First-principles data

We ran LAK on r²SCAN geometries on a Zn atom (neighbours O at 1.89, 1.99, 2.01 and 2.02 Å; nearest metal Zn at 2.86 Å; 6.54 Å from the defect) at an O vacancy holding one H (charge 0; as H on metal; the missing O was bonded to 2 In and 1 Ga; nearest metals Ga at 2.1 Å, Ga at 2.3 Å, In at 2.5 Å, In at 2.7 Å and In at 3.4 Å) in amorphous-phase InGaZnO4 (remark: not checked against measurements; a learned potential made the glass; it may ionize in a larger cell; the isotropic part lacks core polarization; this form is never the stable one in HSE06) and found that its A_iso(⁶⁷Zn) is 30.3 MHz, its principal value of A(⁶⁷Zn) with the smallest magnitude is 29.4 MHz, its principal ⁶⁷Zn hyperfine coupling constant of intermediate magnitude is 29.6 MHz and its largest-magnitude principal value of the ⁶⁷Zn hyperfine tensor is 31.9 MHz.